DFT results

AlRh$_{3}$Sc$_{2}$ (P4/mmm) by DFT-r2SCAN -> R(450 nm) 34 %, R(550 nm) 47 %, R(633 nm) 51 %, R(650 nm) 52 %
AuCu3-type Ge$_{3}$U by DFT-r2SCAN -> largest sphere-integrated spin magnetisation 1.79 μB
Br$_{2}$Cl$_{4}$K$_{2}$Nb (C2/m) by r2SCAN+rVV10 -> magnetic moment per atom 0.11 Bohr magnetons per atom
I$_{7}$N$_{2}$NaNd$_{4}$ (Pna2$_{1}$) by r2SCAN+rVV10 -> E$_{form}$ -1.72 eV per atom
InRh$_{3}$Y$_{4}$ (P4/mmm) by DFT-r2SCAN -> per-atom electron population of the occupied In(5p) states 2.4, E$_{F}$-referenced center of mass of the occupied In 5p partial DOS -2.21 eV
CaMg$_{30}$NiO$_{32}$ (P4/mmm) by r2SCAN+U -> principal component of the electric field gradient at the calcium site -0.03 ×10²¹ V/m², EFG asymmetry parameter η at the Ca site 0.00, magnitude of the Ca quadrupole coupling constant 0.029 MHz, highest NQR transition frequency for Ca 0.006 MHz, principal component of the electric field gradient at the nickel site 0.96 ×10²¹ V/m², EFG asymmetry parameter η at the Ni site 0.00
H$_{5}$LaPt (C2/c) by DFT-HSE06 -> calculated band gap 0.00 eV
InO$_{3}$Sc (P6$_{3}$/mmc) by r2SCAN + SOC -> VB spin splitting 0.00 meV, spin-splitting coefficient α$_{VB}$ 0.00 eV Å, conduction-electron spin splitting 0.00 meV, SOC-induced spin-splitting parameter α (conduction band) 0.00 eV Å
TaCo4Zn (F-43m) by DFT-r2SCAN -> principal component of the electric field gradient at the tantalum site 0.00 ×10²¹ V/m², principal component of the electric field gradient at the cobalt site -5.05 ×10²¹ V/m², EFG asymmetry parameter η at the Co site 0.00, magnitude of the Co quadrupole coupling constant 51.3 MHz, highest NQR transition frequency for Co 11.0 MHz, principal component of the electric field gradient at the zinc site 0.00 ×10²¹ V/m²
HfGa (I41/amd) by DFT-r2SCAN -> DOS at the Fermi level (SOC included) 0.40 per eV per atom
TiMo2Al (F-43m) by DFT-r2SCAN -> L* (CIELAB colour) 79, CIE a* -2, yellowness (b*) -2, C* 3
In4Ga5Sn (P4/nmm) by DFT-r2SCAN -> per-atom electron population of the occupied In(5s) states 1.2, E$_{F}$-referenced center of mass of the occupied In 5s partial DOS -4.97 eV, per-atom electron population of the occupied In(5p) states 1.8, E$_{F}$-referenced center of mass of the occupied In 5p partial DOS -3.50 eV, per-atom electron population of the occupied Ga(4s) states 1.1, E$_{F}$-referenced center of mass of the occupied Ga 4s partial DOS -6.18 eV
BNaO$_{14}$S$_{4}$ (P2$_{1}$/c) by DFT-r2SCAN -> magnitude of the B quadrupole coupling constant 0.327 MHz, highest NQR transition frequency for B 0.177 MHz
AlCa$_{2}$CuIr (Imm2) by DFT-r2SCAN -> 400–700 nm absorption cross section per volume of a sphere in water in the small-particle limit 22 μm²/μm³, 700–1350 nm absorption cross section per volume of a sphere in water in the small-particle limit 7.5 μm²/μm³
Au$_{2}$Cs$_{2}$SSe (Amm2) by DFT-r2SCAN -> E$_{g}$ (r2SCAN, no SOC) 2.14 eV
RbGdTe2O8 (C2/c) by DFT-HSE06 -> calculated lowest direct bandgap 3.89 eV, calculated SOC-corrected band gap 3.89 eV